First-principles data

hexagonal ScSnN (space group P$\bar{6}$m2) by hybrid DFT (HSE06) -> formation energy per atom -0.76 eV/atom
monoclinic Ba$_{3}$Sr$_{3}$P$_{3}$ICl$_{2}$ (space group Cm) by revTPSS (remark: doubtful: it includes the strain energy of another functional's geometry) -> formation energy per atom -1.67 eV/atom
tetragonal TaMoN (space group P4/nmm) by optPBE-vdW -> formation energy per atom -0.83 eV/atom
cubic MgAuIn (space group F$\bar{4}$3m) by MS2 -> formation energy per atom -0.42 eV/atom
HfRhNiZn (space group I-4m2) by hybrid DFT (HSE06) -> formation energy per atom -0.70 eV/atom
orthorhombic Hf$_{2}$Zr$_{4}$TiVN$_{4}$ (space group Imm2) by MACE-MPA-0 (machine-learned potential) -> formation energy per atom -1.18 eV/atom
trigonal MgBeZnTe$_{3}$ (space group P3m1) by DFT (r2SCAN) -> formation energy per atom -0.64 eV/atom
orthorhombic In$_{6}$PSb$_{5}$ (space group Pmm2) by mBEEF (remark: doubtful: it includes the strain energy of another functional's geometry) -> formation energy per atom -0.19 eV/atom
tetragonal CaGa$_{2}$Se$_{4}$ (space group I422) by DFT (LDA) -> formation energy per atom -0.97 eV/atom
hexagonal MgZn$_{2}$Se$_{3}$ (space group P6$_{3}$mc) by rSCAN -> formation energy per atom -1.04 eV/atom
LaScAs (space group P4/nmm) by DFT (r2SCAN) -> formation energy per atom -1.17 eV/atom
trigonal HfSi$_{2}$C$_{3}$ (space group P3m1) by DFT (PBEsol) -> formation energy per atom -0.07 eV/atom
rhombohedral Li$_{2}$CdSnBr$_{6}$ (space group R3) by DFT (PBEsol) -> formation energy per atom -1.21 eV/atom
rhombohedral ZrV$_{2}$C$_{2}$ (space group R$\bar{3}$m) by OFR2 -> formation energy per atom -0.65 eV/atom
tetragonal Sc$_{2}$NiIn (space group P4/mmm) by RPA@r2SCAN -> formation energy per atom -0.49 eV/atom
cubic NaPN$_{2}$ (space group Fd$\bar{3}$m) by PBEsol+D3(BJ) (remark: doubtful: it includes the strain energy of another functional's geometry) -> formation energy per atom -0.49 eV/atom
tetragonal Rb$_{2}$SrMgBi$_{2}$ (space group P$\bar{4}$m2) by MS-B86bl -> formation energy per atom -0.56 eV/atom
monoclinic SnTa$_{2}$S$_{4}$Se$_{2}$ (space group C2/m) by HSE06+D3(BJ) -> formation energy per atom -0.88 eV/atom
tetragonal Pd$_{5}$CdSe (space group P4/mmm) by DFT (LDA) (remark: doubtful: it includes the strain energy of another functional's geometry) -> formation energy per atom -0.27 eV/atom
monoclinic Ga$_{2}$Te$_{2}$S$_{3}$ (space group C2/m) by DFT (LDA) -> formation energy per atom -0.38 eV/atom
Al4N3P (space group Cm) by hybrid DFT (HSE06) (remark: doubtful: it includes the strain energy of another functional's geometry) -> formation energy per atom -1.09 eV/atom
Ta2VN3 (space group Ima2) by revTPSS (remark: doubtful: it includes the strain energy of another functional's geometry) -> formation energy per atom -1.10 eV/atom
CaAg4P2 (space group Cmmm) by r2SCAN+D3(BJ)-ATM -> formation energy per atom -0.36 eV/atom
tetragonal SrAgPdSi$_{2}$ (space group I$\bar{4}$m2) by hybrid DFT (HSE06) -> formation energy per atom -0.51 eV/atom
SrRh3Zn2 (space group P6/mmm) by rMS-RPBEl (remark: doubtful: it includes the strain energy of another functional's geometry) -> formation energy per atom -0.28 eV/atom
tetragonal BaCo$_{2}$Si$_{2}$ (space group I4/mmm) by hybrid DFT (HSE06) (remark: doubtful: it includes the strain energy of another functional's geometry) -> formation energy per atom -0.27 eV/atom
TlBiSe2 (space group R3m) by PET-OMat-S (machine-learned potential) -> formation energy per atom -0.43 eV/atom
cubic CoRh$_{7}$ (space group Fm$\bar{3}$m) by DFT (PBEsol) (remark: not the ground state) -> formation energy per atom 0.03 eV/atom
In2Ga2BN5 (space group I-4m2) by WC -> formation energy per atom -0.34 eV/atom
orthorhombic Ga$_{4}$AlP$_{4}$Sb (space group Imm2) by DFT (r2SCAN) -> formation energy per atom -0.45 eV/atom
hexagonal Hf$_{4}$AlAsN$_{2}$ (space group P$\bar{6}$m2) by DFT (r2SCAN) -> formation energy per atom -1.26 eV/atom
tetragonal CaMg$_{3}$Zn (space group I4mm) by hybrid DFT (HSE06) (remark: doubtful: it includes the strain energy of another functional's geometry) -> formation energy per atom -0.04 eV/atom